Computed values

Calculations on Al replacing Co at the Σ3 (112)[11̄0] symmetrical tilt grain boundary in C1 CoSi₂ (substitutional at a Co site 1.0 Å from the GB plane, one solute per 1.04 nm²) with r2SCAN (remark: not checked against measurements; the solute relaxes over 1 Å off that site) yield a solute binding energy relative to a substitutional site in bulk CoSi₂, negative if bound of 0.49 eV.